Calculated properties

In3GaTeSe3 (space group P3m1) by PET-OMAD-S+D3(BJ) (machine-learned potential) -> volume 27.6 Å³/atom
ordered W0.875Mo0.125 (space group C2/m) by LAK -> density of states within about 0.4 eV of the Fermi level 0.397 states/eV per atom
(0 1 0) Ca2PtZn surface (space group Amm2), thickness t = 8.5 Å by BLYP -> work function 1.65 eV
(0001) CdIn3 surface (space group P6_3/mmc), thickness t = 5.4 Å by PBE -> mean distance to the nearest neighbour 3.293 Å, distance between the film's outermost nuclei 2.877 Å, shortest distance between two atoms 3.276 Å
(1 0 0) MgSiO3 surface (space group C2/m), thickness t = 15.5 Å by PBEsol -> surface energy 1.13 J/m2
(0001) AgCu3O2 surface (space group R-3m), thickness t = 6.2 Å by PBE -> surface energy 0.17 J/m2
Zr2TaTiSi8 (space group C222) by r2SCAN (remark: doubtful: it includes the strain energy of another functional's geometry) -> energy of mixing from ZrTiSi4 and ZrTaSi4 in the F222 structure -5.191 meV/atom
Y3Sc2InN6 (space group Cm) by PET-MAD-S 1.6 (machine-learned potential) -> volume 13.2 Å³/atom
(0 1 0) TiRuO4 surface (space group Cmmm), thickness t = 6.7 Å by PBE -> mean distance to the nearest neighbour 1.892 Å, distance between the film's outermost nuclei 6.072 Å, shortest distance between two atoms 1.826 Å
ZrN (space group P63/mmc), neutral Zr vacancy, 36-atom cell by PBE -> mean outward shift of the defect site's first shell of neighbours 0.110 Å, largest shift of a host atom 0.112 Å
PdNiSi2 (space group Pmc2_1), Pd-site Li (Li_Pd), doped with 12.5% lithium by PBEsol -> density of states within about 0.4 eV of the Fermi level 0.286 states/eV per atom
(1 0 0) ordered Mg0.8Zn0.2O surface (space group C2/m), thickness t = 12.9 Å by MACE-MPA-0+D3(BJ) (machine-learned potential) -> surface energy 3.19 J/m2
(1 0 0) Al3Sb2P surface (space group I-4m2), thickness t = 6.4 Å by PET-OMAD-S (machine-learned potential) -> surface energy 0.70 J/m2
Eu3LuHg2Cd2 (space group P-4m2) by MACE-MPA-0 (machine-learned potential) -> transverse speed of sound in a polycrystal 1.497 km/s, elastic Debye temperature 162.0 K
ScTiN2 (space group P3m1), S substituting for N (site 1 of 6), 16.7% S by PBE -> density of states within about 0.4 eV of the Fermi level 0.320 states/eV per atom
(0 0 1) NaSb surface (space group P2_1/c), thickness t = 16.4 Å by r2SCAN -> surface energy 0.23 J/m2
Ta2NbGe6, (001) slab, approximately 14 Å in thickness, {0001}-oriented in the parent hexagonal frame, titanium in place of the outermost tantalum by rev-vdW-DF2 -> work function 4.46 eV
(1 1 1) Rh surface, thickness t = 19.7 Å by PBEsol -> mean distance to the nearest neighbour 2.658 Å, distance between the film's outermost nuclei 17.38 Å, shortest distance between two atoms 2.643 Å
NbTaC2 (space group P4/mmm), (110) surface, 4.5 Å film by PBE -> density of states within about 0.2 eV of the Fermi level 0.403 states/eV per atom
PbSi2C3 (space group P6_3mc), neutral Pb-site vacancy (V_Pb), simulation box of 36 atoms by AM05 (remark: doubtful: the moment doesn't fit the electron count, so bands are partly filled on this k-mesh) -> net spin moment of the cell 0.880 μB, largest spin moment on one atom 0.300 μB
Ti4CN3 (space group R-3m) by r2SCAN -> density of states within about 0.2 eV of the Fermi level 0.365 states/eV per atom
CoRu (space group R-3m) by PBEsol (remark: doubtful) -> net magnetic moment 0.44 μB/atom
(0 0 1) fcc La surface, thickness t = 15.4 Å by r2SCAN -> mean distance to the nearest neighbour 3.603 Å, distance between the film's outermost nuclei 12.62 Å, shortest distance between two atoms 3.590 Å
dhcp Co by PBEsol -> net magnetic moment 1.61 μB/atom; vs experiment: Co (close-packed cubic, Fm-3m): saturation moment per atom = 1.7 μB
W2Ni3Si Laves phase by r2SCAN -> density of states within about 0.4 eV of the Fermi level 0.851 states/eV per atom
CsOs2O6 (space group I4_1/amd) by r²SCAN+D3(BJ) -> density of states within about 0.4 eV of the Fermi level 0.573 states/eV per atom
Ga6As5N (space group P31m) by LDA (remark: doubtful: it includes the strain energy of another functional's geometry) -> formation energy -0.31 eV/atom
(0 1 0) ordered MgS0.6Se0.4 surface (space group Cm), thickness t = 4.1 Å by PET-MAD-S 1.6 (machine-learned potential) -> surface energy 0.52 J/m2
ordered Ga0.6Al0.4P (space group Cm), neutral Al-on-Ga antisite defect (Al_Ga) (site 1 of 3), 30-atom supercell, referenced to the pure elements by PET-OMat-S (machine-learned potential) -> formation energy -0.41 eV
(0 1 0) In2GaP2As surface (space group Imm2), thickness t = 18.4 Å by HSE06@PBE -> electron affinity 3.93 eV
PbO (space group P4/nmm), nanosheet, 4-layer-thick film by HSE06@PBE -> ionization energy 4.85 eV
Ga2GeSiO7 (space group Cm), (010) surface, 8.2 Å film by HSE06@PBE -> ionization energy 9.07 eV